DFT results

| Crystal | Case | Method | Remark | log10 of the pre-exponential factor for the reaction from the adsorbed state in s⁻¹ at 400 °C | log10 k_fwd (k_fwd in s⁻¹, adsorbed reactant) at 400 °C |
|---|---|---|---|---|---|
| a-SiO₂ (4.1 OH/nm²) | reaction O-H* + MoCl5 → O-MoCl4* + HCl at a full inhibitor layer of trimethoxy(propyl)silane (bound by Si(nPr)(OMe)3 + H* → SiC5H13O2* + CH4O; 2.8 per nm²), 1.45 nm² supercell, gas pressure 10 Pa | transition-state theory on r2SCAN+rVV10 | not checked against measurements; a higher saddle may lie on the way; one patch of a glass that a learned potential made; the slab has a lower form; with estimated vibrations | 12.2 | -9.7 |